[a calculation of effective masses (r2SCAN on HSE06's structure, without spin-orbit coupling)] Hf₂N₂S (P3̄m1): average effective mass of holes = 0.48 m_e, m*_DOS,e = 0.74 m_e, minimum directional electron effective mass = 0.37 m_e, effective electron mass mn* in the direction of largest mass = 0.78 m_e, interband spacing to the next-higher band at the electron band edge = 2.20 eV, hole DOS mass = 0.47 m_e
[r2SCAN, averaged at 300 K] InTe (R3m): average effective mass of holes = 0.306 m_e; vs experimental value: InTe (tetragonal, I4/mcm): hole mass = 0.26 m_e
[a calculation of effective masses (r2SCAN on HSE06's structure, without spin-orbit coupling)] Zn2Al3Sb3Se2 (R3m): average effective mass of holes = 0.62 m_e, m*_DOS,e = 0.16 m_e, minimum directional electron effective mass = 0.16 m_e, effective electron mass mn* in the direction of largest mass = 0.18 m_e, interband spacing to the next-higher band at the electron band edge = 0.68 eV, hole DOS mass = 1.49 m_e
[r2SCAN+rVV10, averaged at 300 K] Tl2PdSiS4 (I4/mcm): average effective mass of holes = 0.546 m_e
[r2SCAN+rVV10, averaged at 300 K] GaReSi (P4/nmm): average effective mass of holes = 0.37 m_e
[r2SCAN, averaged at 300 K] NaSbI₄ (C2/m): average effective mass of holes = 1.68 m_e
[a calculation of effective masses (r2SCAN on HSE06's structure, without spin-orbit coupling)] CdGeO₃ (P3̄1c): average effective mass of holes = 3.25 m_e, m*_DOS,e = 0.22 m_e, minimum directional electron effective mass = 0.21 m_e, effective electron mass mn* in the direction of largest mass = 0.24 m_e, interband spacing to the next-higher band at the electron band edge = 3.04 eV, hole DOS mass = 11.75 m_e
[r2SCAN+rVV10, averaged at 300 K] VMnTe₂ (P3̄m1): average effective mass of holes = 0.62 m_e
[r2SCAN+D4, averaged at 300 K] TeI (C2/m): average effective mass of holes = 0.57 m_e
[r2SCAN+rVV10, averaged at 300 K] delafossite TaCuN₂ (R3̄m): average effective mass of holes = 0.40 m_e
[r2SCAN, averaged at 300 K] MnLiAs (P4/nmm): average effective mass of holes = 0.96 m_e
[a calculation of effective masses (r2SCAN on HSE06+D3's structure, without spin-orbit coupling)] MoSeS (P6̄m2): average effective mass of holes = 0.74 m_e, m*_DOS,e = 2.17 m_e, minimum directional electron effective mass = 0.45 m_e, effective electron mass mn* in the direction of largest mass = 5.17 m_e, interband spacing to the next-higher band at the electron band edge = 0.89 eV, hole DOS mass = 0.76 m_e
[a calculation of effective masses (r2SCAN on HSE06's structure, without spin-orbit coupling)] ilmenite-type MgGeO3 (R-3): average effective mass of holes = 3.41 m_e, m*_DOS,e = 0.36 m_e, minimum directional electron effective mass = 0.35 m_e, effective electron mass mn* in the direction of largest mass = 0.40 m_e, interband spacing to the next-higher band at the electron band edge = 3.06 eV, hole DOS mass = 10.87 m_e
[r2SCAN+rVV10, averaged at 300 K] BiCl (C2/m): average effective mass of holes = 0.41 m_e
[r2SCAN, averaged at 300 K] Al₂K₂Sb₂O₇ (P3̄m1): average effective mass of holes = 3.18 m_e
[r2SCAN, averaged at 300 K] Li₃Sb (Fm3̄m): average effective mass of holes = 0.36 m_e
[r2SCAN+rVV10, averaged at 300 K] ScHgAgI₆ (P312): average effective mass of holes = 1.29 m_e
[a calculation of effective masses (r2SCAN on HSE06's structure, without spin-orbit coupling)] ZnRb₄SbCl₃ (Pmn2₁): average effective mass of holes = 0.28 m_e, m*_DOS,e = 0.30 m_e, minimum directional electron effective mass = 0.18 m_e, effective electron mass mn* in the direction of largest mass = 0.59 m_e, interband spacing to the next-higher band at the electron band edge = 0.45 eV, hole DOS mass = 0.66 m_e
[r2SCAN, averaged at 300 K] ScCuTl₂Br₆ (Fm3̄m): average effective mass of holes = 1.627 m_e
[r2SCAN, averaged at 300 K] PbSb2O6-type CaSb₂O₆: average effective mass of holes = 4.778 m_e
[a calculation of effective masses (r2SCAN on HSE06's structure, without spin-orbit coupling)] Zn₃SeS₂ (Cmc2₁): average effective mass of holes = 0.65 m_e, m*_DOS,e = 0.174 m_e, minimum directional electron effective mass = 0.163 m_e, effective electron mass mn* in the direction of largest mass = 0.189 m_e, interband spacing to the next-higher band at the electron band edge = 0.89 eV, hole DOS mass = 1.076 m_e
[a calculation of effective masses (r2SCAN on HSE06's structure, without spin-orbit coupling)] GaRhK₂H₆ (Fm3̄m): average effective mass of holes = 0.15 m_e, m*_DOS,e = 4.73 m_e, minimum directional electron effective mass = 0.30 m_e, effective electron mass mn* in the direction of largest mass = 0.30 m_e, interband spacing to the next-higher band at the electron band edge = 0.99 eV, hole DOS mass = 0.45 m_e
[r2SCAN+rVV10, averaged at 300 K] SrAgP (P63/mmc): average effective mass of holes = 0.20 m_e
[r2SCAN, averaged at 300 K] WNbHSe₄ (P6̄m2): average effective mass of holes = 1.47 m_e